{"compound": "Fe₁₂O₁₃", "space_group": "P1", "method": "r2SCAN+U", "electron effective mass m_n* (density of states) [m0]": 28, "effective DOS N_c (T = 300 K) [cm^-3]": 3.7e+21, "gap to the next-higher conduction band in the same spin channel [eV]": 0.02, "density of states effective mass of holes [m0]": 26, "effective density of states at the valence band edge at 300 K [cm^-3]": 3.3e+21, "energy separation to the next valence band of the same spin [eV]": 0.01}